First-principles data

cubic CdMg<sub>3</sub>Te<sub>4</sub> in P-43m, cubic, point defect Li<sub>i</sub>, ordered phase of the alloy
functional: r²SCAN+rVV10
remark: the guest may have taken a host atom's site; this charge state isn't settled
lithium Bader net charge at a total defect charge of -1: 0.88 e

orthorhombic CN<sub>4</sub>Si<sub>2</sub> in Aea2, orthorhombic, point defect Li<sub>C</sub>
functional: r²SCAN
remark: this charge state isn't settled
lithium Bader net charge at a total defect charge of +3: 0.91 e
lithium Bader net charge at a total defect charge of +2: 0.91 e
lithium Bader net charge at a total defect charge of +1: 0.91 e
lithium Bader net charge at a total defect charge of 0: 0.90 e
lithium Bader net charge at a total defect charge of -2: 0.89 e
lithium Bader net charge at a total defect charge of -3: 0.90 e

monoclinic Al<sub>7</sub>BN<sub>8</sub> in Cm, monoclinic, point defect Li<sub>i</sub>, ordered phase of the alloy
functional: r²SCAN
lithium Bader net charge at a total defect charge of +1: 0.84 e
lithium Bader net charge at a total defect charge of 0: 0.85 e